Computed values

formula	space group	system	functional	remark	ΔE_sub [eV]
rhombohedral MgN2Sn	#160	S(N) (next to 3 Mg and 1 Sn), 1 in 14	SevenNet-0 (machine-learned potential)	-	-1.36
cubic Laves phase Ir2Sr	-	Ni(Ir), 1 in 16	PBE	-	0.13
trigonal ordered GaTe0.25Se0.75	#156	Sn(Ga) (site 2 of 4), 1 in 16	PBE+D3(BJ)	doubtful	1.24
cubic BiIn	#216	Cd(In), 1 in 16	PBE	doubtful	0.15
rhombohedral CrF3	#167	S(F), 1 in 24	PBE	-	4.35
orthorhombic CN3Ti8	#65	S(N) (site 2 of 2), 1 in 6	LDA	doubtful: it includes the strain energy of another functional's geometry	2.38
ZnAl2O4 spinel	Fd-3m	Li substituting for Zn, 1 in 4	PBE	doubtful: it includes the strain energy of another functional's geometry	1.03
Si4C3Ge	Amm2	P substituting for Ge, 1 in 4	r2SCAN	-	-1.71
TaMoSe4	P-6m2	Bi substituting for Se (next to 3 Mo), 1 in 16	LDA	doubtful: it includes the strain energy of another functional's geometry	2.07
2H-WSe2	P63/mmc	S substituting for Se, 1 in 16	PBE+D3(BJ)	-	-0.57
WMo2Si6	C222	P substituting for Si (next to 4 Mo, 5 Si and 1 W), 1 in 24	r2SCAN	-	1.24
Hf3CN2	C2/m	P substituting for C, 1 in 5	PBEsol	-	1.77
SnSi2CGe2	P3m1	Ga substituting for Sn, 1 in 4	PBE	doubtful: it includes the strain energy of another functional's geometry	-0.28
Mg17La2	P63/mmc	Zn substituting for Mg (12-fold site), 1 in 34	PBE	-	-0.15
tetragonal CSi3	#115	P(C), 1 in 8	PBE	-	-1.10
trigonal Si2Sr	#164	Sb(Si), 1 in 18	PBEsol	-	0.51
orthorhombic MoO9Re2	#65	N(O) (site 3 of 4), 1 in 18	PBE	-	3.69
Pd2AuSn2	P3m1	Al substituting for Sn (6-fold site), 1 in 12	PBEsol	-	-0.67
Zn	Fm-3m	Sn substituting for Zn, 1 in 27	MACE-MPA-0 (machine-learned potential)	-	0.79
monoclinic ordered Sc0.75In0.25N	#12	Al(In), 1 in 4	PET-MAD-S 1.6 (machine-learned potential)	-	-2.40
hexagonal MoS4Ti	#187	Se(S) (next to 3 Mo), 1 in 16	TPSS	doubtful: it includes the strain energy of another functional's geometry	0.19
tetragonal Si5Sn	#119	Bi(Sn), 1 in 5	AM05	doubtful: it includes the strain energy of another functional's geometry	1.00
CuPt-ordered In0.5Ga0.5Sb	-	Pb(In), 1 in 7	r2SCAN	doubtful	0.90
trigonal HfSe4Sn	#164	Cl(Se) (next to 3 Hf), 1 in 16	MACE-MPA-0+D3(BJ) (machine-learned potential)	-	-0.74